## [Bi(H3SiO4)(OH)(H2O)5]⁺(aq), pentagonal bipyramidal, singlet, ligand bound by 1 O, protonated at O ×3; ligand, in any protonation state: silicate
B3LYP-D4/C-PCM with 12 explicit outer waters results
mean coordination bond length ⟨Bi–O_lig⟩: 2.183 Å
mean Bi–O(hydroxo) distance: 2.194 Å
mean bismuth–oxygen distance for inner-sphere water ligands: 2.651 Å
n_HB donated to outer-shell waters: 9
number of hydrogen bonds accepted from outer-sphere water molecules: 6